Eu4Pt [P2/m]
functional: PET-OMat-S (machine-learned potential)
softest optical mode frequency at q = 0 (negative if unstable): 33.59 cm^-1

Al6AsSb5 [Pmm2]
functional: r2SCAN
remark: without LO-TO splitting
highest Γ-point phonon frequency: 351 cm^-1

In2Sc3N5 [C2/m]
functional: HSE06
softest optical mode frequency at q = 0 (negative if unstable): 131.6 cm^-1

SnGe9 [I-4m2]
functional: MACE-MPA-0 (machine-learned potential)
formation energy per atom: 0.02 eV atom⁻¹